Simulation summary

[optB88-vdW] Ag2TcI6 in #148, neutral interstitial lithium atom, 36-site supercell: D(E) averaged from about 0.4 eV below to about 0.4 eV above E_F = 0.796 states/eV per atom
[r2SCAN] AgGeAsO5 in #15, neutral silver-site vacancy, 32-atom cell, μ_i = μ_i(pure element): energy of formation = 0.93 eV
[MS1] Pb2CdSnTe4 in #160 (remark: doubtful: it includes the strain energy of another functional's geometry): enthalpy of formation = -0.31 eV/atom
[LDA] platinum silicide in #140, (101) face, 8.0 Å slab: workfunction = 4.94 eV [measured: PtSi (Pnma): work function 5.4 eV (300 K)]
[HSE06] InGa2AlP4 in #156, (11-20) face, 5.9 Å slab: surface energy γ = 0.76 J/m²
[HSEsol] Hf2ZrNbN4 in I-4m2, (100) surface, 11.2 Å film: calculated band gap = 0.00 eV
[PBEsol] Ti4PdS8 in #119, (001) face, 9.9 Å slab: calculated band gap = 0.00 eV
[r2SCAN] silver tetracyanoborate in #215, hafnium at the silver position, substituted fraction x = 1/4: total magnetic moment per cell = 1 Bohr magnetons, largest single-site spin moment (m_max) = 0.220 Bohr magnetons